{"formula": "In2Sc5Si2", "sg": "Cmce, no. 64", "xc": "r²SCAN", "zz component of the In electric-field-gradient tensor in its principal axis system [×10²¹ V/m²]": 13.0, "EFG asymmetry parameter η at the In site": 0.63, "In quadrupolar coupling magnitude [MHz]": 242, "highest zero-field quadrupole resonance frequency of the In nuclei [MHz]": 39.0, "zz component of the Si electric-field-gradient tensor in its principal axis system [×10²¹ V/m²]": 1.83, "EFG asymmetry parameter η at the Si site": 0.02}
{"formula": "CaRhSb2", "sg": "P4/nmm", "xc": "r²SCAN", "zz component of the Ca electric-field-gradient tensor in its principal axis system [×10²¹ V/m²]": -0.92, "EFG asymmetry parameter η at the Ca site": 0.00, "Ca quadrupolar coupling magnitude [MHz]": 0.908, "highest zero-field quadrupole resonance frequency of the Ca nuclei [MHz]": 0.194, "zz component of the Rh electric-field-gradient tensor in its principal axis system [×10²¹ V/m²]": -0.21, "EFG asymmetry parameter η at the Rh site": 0.00}